First-principles data

[WC] rhombohedral ordered LiCd0.5Zn0.5F3 (R3): calculated direct band gap = 4.030 eV